Calculations on the Rh3Te4(001) surface (C2/m) (t_film = 17.8 Å) with AM05 (remark: doubtful: it includes the strain energy of another functional's geometry) yield a surface energy of 1.1 J/m².

Calculations on the NiAuSn2(11-20) surface (P-3m1) (t_film = 8.3 Å) with DFT-PBEsol (remark: doubtful: it includes the strain energy of another functional's geometry) yield a surface energy of 1.1 J/m².

Calculations on the CdAs(010) surface (Pbca) (t_film = 11.7 Å) with PBEsol+D3(BJ) (remark: doubtful: it includes the strain energy of another functional's geometry) yield a surface energy of 0.8 J/m².

Calculations on the PtPdAuIn(110) surface (Pmm2) (t_film = 9.5 Å) with vdW-DF2 yield a surface energy of 0.7 J/m².

Calculations on the HfMoN2(11-20) surface (P-6m2) (t_film = 7.3 Å) with DFT-PBE (remark: doubtful: it includes the strain energy of another functional's geometry) yield a surface energy of 2.2 J/m².

With EAM (force field), we obtain for the AgPb(110) surface (Pm-3m) (t_film = 12.9 Å) a surface energy of 0.6 J/m².

With SevenNet-0 (machine-learned potential), we obtain for the alpha-molybdenum diboride(11-20) surface (P6/mmm) (t_film = 7.5 Å) a surface energy of 1.2 J/m².

With DFT (LDA), we obtain for the Ga2AlAsSb2(11-20) surface (P3m1) (t_film = 4.2 Å) (remark: doubtful: it includes the strain energy of another functional's geometry) a surface energy of 0.6 J/m².

With PET-MAD-S 1.6+D3(BJ) (machine-learned potential), we obtain for the (001) surface of rock-salt NaF (Fm-3m) (6.9 Å film) a surface energy of 0.5 J/m².

Calculations on the antifluorite magnesium germanide(111) surface (Fm-3m) (t_film = 14.7 Å) with WC (remark: doubtful: it includes the strain energy of another functional's geometry) yield a surface energy of 0.6 J/m².

Calculations on the TiNbCN(110) surface (P4/mmm) (t_film = 8.8 Å) with WC (remark: doubtful: it includes the strain energy of another functional's geometry) yield a surface energy of 1.7 J/m².

With MACE-MPA-0 (machine-learned potential), we obtain for the (001) surface of YNbO4 (P2/c) (10.5 Å film) a surface energy of 0.8 J/m².